DFT results

At the TDDFT on the F centre (PBE0, in an embedded cluster) level, SrMgO₂ (space group Pnma) shows a TDDFT mean energy of the F-centre absorption band of 4.05 eV, a TDDFT transition energy of the lowest F-center sub-band of 3.75 eV and a F-band splitting from TDDFT of 0.76 eV.
According to r2SCAN, CaNb₂Se₄(010) surface (space group Pbcm) has a surface formation energy of 0.75 J/m^2.
At the HISS level, sodium germanate (space group Cmc2₁) shows a band gap calculated with HISS of 5.93 eV and an offset of the lowest direct gap above the band gap calculated with HISS of 0.22 eV.
According to r2SCAN, the (10-2) surface of BaLa2O4 (space group P21/m) has a surface formation energy of 0.59 J/m^2.
At the r2SCAN level, Sc₂SeSCl₂ (space group P2/c) shows an electronic contribution to the dielectric constant from r2SCAN of 5.22.
According to r2SCAN, a neutral O-site vacancy (V(O)) in Li₃Mn₃O₈ (space group Pmna) (O-rich) has a defect formation enthalpy ΔHf of 0.40 eV.
At the r2SCANh level, CuMg₂₄Cd₇O₃₁F (space group Cm) shows a bandgap calculated with spin–orbit coupling (SOC) of 2.02 eV, a density ρ of 3.97 g cm⁻³ and an energy relative to the most stable decomposition products of 129 meV/atom.
At the r2SCAN level, MnIr₄Ga₃ (space group Fd3̄m) shows a max. atomic moment of 3.87 μB, a saturation magnetic polarisation Js of 0.48 T, an absolute spin polarisation at the Fermi level of 42 % and an energy advantage of parallel spin alignment over the best alternative arrangement of 19.1 meV per magnetic atom.
According to r2SCAN, Hg4B6O13 (space group I-43m) has a mean atomic volume of 10.7 A^3/atom.
At the PBEsol level, La5Se5S2 (space group C2/m) shows a density ρ of 5.69 g cm⁻³, an energy relative to the most stable decomposition products of 44 meV/atom and a density of states at the Fermi level of 0.17 per eV per atom.
At the r2SCAN level, the (102) surface of MgZnO2 (space group I-42d) shows a surface formation energy of 1.35 J/m^2.
At the r2SCAN+rVV10 level, K₂Sc₉Te₁₂ (space group P3̄1m) shows a mean atomic volume of 29.9 A^3/atom.
According to r2SCAN, HfSiS₄ (space group C2/m) has a G-modulus of 13 GPa and a Young modulus of 32 GPa.
At the r2SCAN level, BaSrAlNbO₆ (space group F4̄3m) shows a formation energy per atom of -3.25 eV/atom.
According to r2SCAN, AgAuAl₂O₄ (space group P2/m) has a net magnetization of 0.00 μB/atom.
At the r2SCAN+rVV10 level, Rb₄AsBr₃(102) surface (space group P2₁) shows a surface formation energy of 0.20 J/m^2.
At the r2SCAN level, a neutral Al-site vacancy (V(Al)) in Lu₃Al₃Ti₂O₁₂ (space group Ia3̄d) shows a change in total cell magnetization due to one vacancy of -1 μB.
According to r2SCAN+rVV10, K2Pt3Ge4 (space group I4/mmm) has a density ρ of 8.06 g cm⁻³, an energy relative to the most stable decomposition products of 106 meV/atom, an atomization energy per atom of 4.39 eV/atom and a density of states at the Fermi level of 0.38 per eV per atom.
According to r2SCAN, PbMg₁₆Hf₁₅N₃₂(112) surface (space group P4̄m2) has a surface formation energy of 2.36 J/m^2.
According to PBEsol, Ta₂₀Si₁₃ (space group C2/c) has a calculated band gap of 0.00 eV.
At the RPBE level, the (100) surface of Ga3Se4 (space group P-43m) (remark: relaxed again to a volume 11% larger than its try's) shows a DFT-RPBE adsorption energy E_ads of H of 0.70 eV, a RPBE-calculated adsorption energy E_ads for OH of 0.47 eV and an energy of adsorption of H minus that of OH using the Hammer–Hansen–Nørskov revised PBE (RPBE) functional of 0.22 eV.
At the PBEsol level, La₄Al₂N₃ (space group P3̄m1) shows a formation energy per atom of -0.92 eV/atom.
According to r2SCAN, Ta₃₅WN₁₈(110) surface (space group Cm) has a surface formation energy of 2.92 J/m^2.
According to r2SCAN, LaCu₄Ag(211) surface (space group F4̄3m) has a surface formation energy of 1.30 J/m^2.
At the r2SCAN level, iridium (space group P3̄m1) shows a net magnetization of 0.00 μB/atom.
According to r2SCAN, KW2N3 (space group P-6m2) has a mean atomic volume of 11.5 A^3/atom.
At the PBEsol level, SrSnAs (space group P4/nmm) shows a bulk modulus K of 42 GPa.
According to r2SCAN, LuZr2TaPbC3 (space group R-3m) has a mean atomic volume of 15.5 A^3/atom.
According to r2SCAN+rVV10, cubic zinc indium sulfide has a G-modulus of 33 GPa and a Young modulus of 87 GPa.
At the r2SCAN+rVV10 level, scandium(III) sulfide (space group Cm) shows a G-modulus of 41 GPa and a Young modulus of 102 GPa.
At the r2SCAN level, Ru3IrTe8 (space group R-3) shows a net magnetization of 0.00 μB/atom.
According to r2SCAN+rVV10, Cs₂ZnSnSe₄ (space group P2/c) has a G-modulus of 7 GPa and a Young modulus of 18 GPa.